DFT results

Co$_{2}$Si [I4/mcm] / r2SCAN / magnetic moment per atom: 0.00 Bohr magnetons per atom
Na$_{4}$RuIr$_{3}$Ge$_{4}$ [P$\bar{4}$2m] / r2SCAN / magnetic moment per atom: 0.00 Bohr magnetons per atom
CoSb3 [Pnnm] / r2SCAN / magnetic moment per atom: 0.00 Bohr magnetons per atom
MnFe$_{2}$Co$_{3}$ [P4/mmm] / r2SCAN / magnetic moment per atom: 2.33 Bohr magnetons per atom
Ta$_{2}$W$_{9}$As [P4/nmm] / PBEsol / magnetic moment per atom: 0.00 Bohr magnetons per atom
LiNi$_{12}$In$_{28}$ [Pm$\bar{3}$m] / r2SCAN / magnetic moment per atom: 0.00 Bohr magnetons per atom
Sc$_{2}$Re$_{3}$Os [P6$_{3}$/mmc] / r2SCAN / magnetic moment per atom: 0.00 Bohr magnetons per atom
NaNi$_{2}$InTe$_{2}$ [P6$_{3}$/mmc] / r2SCAN / magnetic moment per atom: 0.00 Bohr magnetons per atom